Calculated properties

TiWCo2Si2 (P2_1/m) (no spin) was studied in r2SCAN meta-GGA, where its computed band gap Eg equals 0.00 eV.